Simulation summary

## Rb₂PdI₆ (I4/m)
HSE06 results
calculated energy band gap: 1.0 eV

## CsKNa2TeSe (Pm)
LDA results
calculated energy band gap: 1.6 eV

## (010)-oriented CaMnF₆ surface (C2/m), 8.6 Å thick film
PBEsol results
calculated energy band gap: 0.6 eV

## (110)-oriented HfNH surface (F4̄3m), 8.7 Å thick film
r2SCAN results
calculated energy band gap: 2.0 eV

## wolframite-type MgWO4 (P2/c), (001) surface, 7.4 Å film
PBE0@PBE results
calculated energy band gap: 5.3 eV
expt.: bulk MgWO4 (wolframite, P2/c): band gap = 4.06 eV (direct, optical absorption)

## Y2IrGe (P21/m), (010) surface, 8.2 Å film
r2SCAN results
calculated energy band gap: 0.0 eV

## Tl5InS4 (C2/m), sheet, 1 layer
LDA results
calculated energy band gap: 0.4 eV

## (100)-oriented Hf₃NbCN₂ surface (I4mm), 9.0 Å thick film
r2SCAN+SOC results
calculated energy band gap: 0.0 eV